DFT results

hydroxylated monoclinic HfO2(-111) surface (2.3 terminal OH/nm², 2.3 bridging OH/nm²), surface Hf atom (bonded to 6 O, and to As of the adsorbate; 1.9 Å below the adsorbate-free surface's top heavy atom) beside intact adsorbed AsH3, coverage 0.76 per nm²; PBEsol ΔSCF on r2SCAN+rVV10 geometries (remark: its lab check passed, but had no case like this; less sure for a transition metal in a compound); ΔBE(Hf 4f7/2) vs. the substrate peak 0.10 eV